Relaxed structures from a DFT study of the aqueous cleavage of the Sn-O bond of Sn(CH3)2(OH)-OSn(OH)2CH3 (a cluster model of a tin-oxo resist) by HF; 3 further explicit waters

They can include metastable forms and fragments. Learned potentials proposed many of the starting structures.

The reactants' complex (3 C, 1 F, 19 H, 7 O and 2 Sn atoms, singlet), relaxed in B3LYP-D4 in a continuum of water:
32
pbc="F F F"
C 1.446 -0.65 2.753
Sn 0.896 0.846 1.353
O 2.69 1.63 0.783
O 0.157 2.695 1.661
O 0.508 0.129 -0.565
Sn 0.027 -1.842 -1.075
C 1.853 -2.876 -0.741
C -1.262 -1.611 -2.745
O -1.203 -2.2 0.518
F -0.7 1.778 -1.924
O 0.373 3.962 -0.821
O -2.684 1.63 -0.239
O -1.347 0.238 1.628
H 1.087 -1.611 2.362
H 2.54 -0.649 2.849
H 0.965 -0.421 3.713
H 2.575 2.376 0.172
H -0.777 2.677 1.923
H 2.572 -2.586 -1.519
H 2.219 -2.581 0.253
H 1.663 -3.958 -0.777
H -0.714 -1.103 -3.55
H -1.592 -2.606 -3.073
H -2.119 -1.006 -2.419
H -0.015 3.204 -1.322
H -0.795 -2.807 1.157
H 0.322 3.643 0.107
H 0.012 0.827 -1.163
H -1.983 1.704 -0.944
H -3.41 1.136 -0.647
H -1.401 -0.711 1.32
H -1.905 0.744 0.971

The products' complex (3 C, 1 F, 19 H, 7 O and 2 Sn atoms, singlet), relaxed in B3LYP-D4 in a continuum of water:
32
pbc="F F F"
C -2.492 -3.351 -0.464
Sn -1.857 -1.451 -1.186
O 0.105 -1.124 -1.605
O -2.45 -1.36 -3.157
O -1.14 -1.015 0.986
Sn 2.054 1.163 1.236
C 2.775 3.133 0.867
C 2.734 -0.811 0.812
O 0.058 1.172 1.78
F 2.492 1.12 3.27
O -1.297 2.485 -0.198
O 1.057 1.234 -0.896
O -2.805 0.297 -0.822
H -1.669 -3.795 0.112
H -2.749 -3.979 -1.327
H -3.369 -3.196 0.179
H 0.245 -1.212 -2.562
H -2.368 -2.224 -3.589
H 3.394 3.459 1.713
H 1.906 3.796 0.754
H 3.365 3.133 -0.06
H 1.896 -1.499 0.993
H 3.047 -0.873 -0.239
H 3.573 -1.052 1.478
H -0.696 -0.149 1.262
H 0.242 1.794 -0.838
H -0.558 -1.717 1.318
H -1.883 1.733 -0.463
H -0.925 2.176 0.66
H 0.715 0.332 -1.173
H -0.034 1.262 2.742
H -3.368 0.52 -1.582

An intermediate (3 C, 1 F, 19 H, 7 O and 2 Sn atoms, singlet), relaxed in B3LYP-D4 in a continuum of water:
32
pbc="F F F"
C 0.798 -1.691 3.161
Sn 0.745 -0.331 1.53
O -1.374 0.428 2.487
O 2.52 -0.662 0.494
O -0.393 -0.622 -0.078
Sn -0.205 0.31 -1.858
C 1.166 1.943 -1.874
C -1.151 -0.858 -3.365
O 1.818 -1.06 -2.014
F -1.889 1.486 -1.405
O -1.38 2.725 0.954
O -2.805 -1.278 0.81
O 1.075 1.661 1.689
H 0.839 -1.107 4.09
H -0.119 -2.294 3.126
H 1.689 -2.324 3.055
H -2.043 -0.195 2.116
H 3.089 -1.303 0.946
H 1.975 1.722 -1.165
H 1.577 2.054 -2.887
H 0.636 2.856 -1.575
H -0.392 -1.428 -3.917
H -1.853 -1.543 -2.869
H -1.695 -0.189 -4.045
H -1.6 2.323 0.082
H 1.61 -1.997 -2.157
H -1.568 1.287 2.037
H -1.925 -1.114 0.366
H 2.19 -1.005 -1.079
H -0.423 2.534 1.082
H 1.901 1.891 1.233
H -2.811 -2.222 1.027

An intermediate (3 C, 1 F, 19 H, 7 O and 2 Sn atoms, singlet), relaxed in B3LYP-D4 in a continuum of water:
32
pbc="F F F"
C 1.741 2.024 2.382
Sn 0.424 0.385 2.049
O -1.585 0.657 1.787
O 1.039 -1.482 1.508
O 0.402 0.765 -0.154
Sn -0.53 -0.063 -1.818
C 0.156 -2.032 -2.24
C -2.06 1.256 -2.488
O -2.028 -0.892 -0.269
F 1.015 0.852 -2.948
O -1.076 -3.078 1.006
O 2.577 2.096 -1.239
O 0.165 -0.272 3.988
H 1.31 2.917 1.909
H 1.847 2.17 3.465
H 2.712 1.787 1.927
H -2.059 0.454 2.609
H 1.4 -1.451 0.607
H 0.544 -2.061 -3.267
H 0.957 -2.27 -1.526
H -0.676 -2.739 -2.121
H -2.383 1.855 -1.624
H -2.903 0.662 -2.865
H -1.663 1.907 -3.278
H -0.772 -3.808 0.446
H -1.741 -1.77 0.103
H -0.254 -2.567 1.241
H 1.192 1.293 -0.421
H 2.462 3.057 -1.281
H 2.119 1.744 -2.039
H -2.014 -0.283 0.531
H -0.317 -1.112 4.022

The reactants' complex (3 C, 1 F, 19 H, 7 O and 2 Sn atoms, singlet), relaxed in B3LYP-D4 in a continuum of water:
32
pbc="F F F"
C 0.313 -2.492 3.001
Sn 0.566 -1.253 1.291
O 0.382 0.598 2.722
O 0.862 -2.627 -0.272
O -0.959 -0.362 0.393
Sn -1.079 0.397 -1.453
C 0.778 0.992 -2.311
C -3.075 0.337 -2.187
O -0.715 -1.82 -2.146
F 0.041 2.789 1.498
O -1.402 2.45 -0.491
O 2.537 2.362 0.599
O 2.343 -0.377 0.863
H 1.077 -2.216 3.74
H -0.692 -2.316 3.406
H 0.43 -3.54 2.694
H 1.152 0.725 3.297
H -0.293 -1.897 -3.016
H 0.749 0.782 -3.389
H 0.938 2.063 -2.133
H 1.573 0.403 -1.834
H -3.464 1.36 -2.268
H -3.076 -0.152 -3.171
H -3.68 -0.245 -1.477
H 0.24 1.48 2.244
H -0.072 -2.236 -1.471
H -0.817 2.606 0.341
H 2.514 1.378 0.661
H 0.723 -3.541 0.022
H -2.318 2.603 -0.211
H 2.787 -0.874 0.157
H 1.636 2.62 0.9
